Simulation summary

* trigonal Mo$_{2}$CrRuN$_{4}$ (P-3m1, #164): DFT (PBEsol) density of states within about 0.4 eV of the Fermi level 0.656 states/eV per atom
* tetragonal YRhPtSi$_{2}$ (I-4m2, #119), neutral $\mathrm{V_{Rh}}$ center, 25-atom supercell: r2SCAN meta-GGA density of states within about 0.4 eV of the Fermi level 0.443 states/eV per atom